Compound & Case & Functional & Remark & Quadrupole coupling C_Q of ¹⁷O [MHz] \\
\hline
InGaZnO4 in the amorphous state & O atom (bonded to 2 In and 2 Zn; 2.70 Å from the defect) at an O vacancy (charge 0; the missing O was bonded to 3 In and 1 Zn; nearest metals In at 1.7 Å, Zn at 1.7 Å, In at 2.3 Å, In at 2.6 Å and Ga at 3.6 Å) & HSE06 on r2SCAN geometries & such values missed their lab check; a learned potential made the glass; the sign means little, as η is near 1 & 2.34 \\